Computed values

PBEsol run on monoclinic Ir4Ta3ZrSi4 in Pm, substitutional Nb on the Ta site (Nb_Ta) (next to 6 Ir, 5 Si and 4 Ta), sublattice concentration 1/6 finished: mean density of states in a window of roughly ±0.4 eV centred on EF = 0.418 states/eV per atom
HSE12 run on A15 Ta3Au in Pm-3n finished: mean density of states in a window of roughly ±0.4 eV centred on EF = 0.793 states/eV per atom
r2SCAN run on Ta11Ru in C2/m, neutral O interstitial, 24-atom cell finished: mean density of states in a window of roughly ±0.4 eV centred on EF = 0.828 states/eV per atom
AM05 run on mitrofanovite Pt3Te4 finished: mean density of states in a window of roughly ±0.4 eV centred on EF = 0.345 states/eV per atom